First-principles data

Calculations on the (001) surface of LiTiO2 (I41/amd) (8.4 Å film) with GGA-PBEsol yield a surface energy σ of 0.92 J/m2.

With GGA-PBE, we obtain for the (100) surface of CoCuAl₂ (Pmn2₁) (8.3-Å-thick slab) (remark: doubtful: it includes the strain energy of another functional's geometry) a surface energy σ of 1.23 J/m2.

With r²SCAN, we obtain for the (0001) surface of TaCo₃ (R3̄m) (10.3-Å-thick slab) (remark: doubtful: it includes the strain energy of another functional's geometry) a surface energy σ of 2.31 J/m2.

With MEAM (force field), we obtain for the (112̄0) surface of 2H-aluminium nitride (7.8-Å-thick slab) a surface energy σ of 1.79 J/m2.

With GGA-PBE, we obtain for the (110) surface of NiCuAl2 (P4/mmm) (8.2 Å film) (remark: doubtful: it includes the strain energy of another functional's geometry) a surface energy σ of 1.23 J/m2.

With PET-OMat-S (machine-learned potential), we obtain for the (100) surface of trirutile magnesium antimonate (9.4-Å-thick slab) a surface energy σ of 1.15 J/m2.

With DFT-LDA, we obtain for the (311) surface of Na2Te (Fm-3m) (8.7 Å film) a surface energy σ of 0.57 J/m2.

Calculations on the (001) surface of Ruddlesden-Popper dibarium stannate (I4/mmm) (19.9-Å-thick slab) with vdW-DF-cx yield a surface energy σ of 0.73 J/m2.